According to PET-MAD-S 1.6 (machine-learned potential), CsKCd2Sb2 (P-3m1) has a shear modulus (Hill average) of 16.59 GPa, a Young's modulus (Hill average) of 39.98 GPa, an elastic constant C11 of 69.42 GPa, an elastic constant C12 of 19.11 GPa, an elastic constant C13 of 8.44 GPa and an elastic constant C33 of 23.63 GPa.
At the optB88-vdW level, calcium rhodium nitride (Ca2RhN2) (I4/mmm, no. 139) shows a volume of 16.0 Å³ per atom.
At the GGA-PBEsol level, a (110)-oriented surface of Ti-Au-Al compound TiAu2Al (Fm-3m, no. 225) (9.0 Å film) shows a density of states within about 0.2 eV of the Fermi level of 0.794 states/eV per atom.
At the GGA-PBEsol level, Zr5C4N (Immm) shows a density of states within about 0.4 eV of the Fermi level of 0.180 states/eV per atom.
According to SevenNet-0 (machine-learned potential), LaTeSe2O (P4/nmm) has a formation energy of -1.57 eV per atom.
According to MACE-MPA-0 (machine-learned potential), V3Mo2Ru (P4/mmm) has a lowest optical phonon at the zone centre (negative if imaginary) of 103.8 cm⁻¹.
According to GGA-PBEsol, a (010)-oriented surface of Fe-Pt-Al compound Fe2Pt3Al (Cmmm, no. 65) (11.7 Å film) has a work function of 4.94 eV.
According to MACE-MPA-0 (machine-learned potential), a Zn(Si) center (next to 2 Si and 6 Zr) in zirconium disilicide (C2/c, no. 15) (1 in 20) has a substitution energy of 0.64 eV.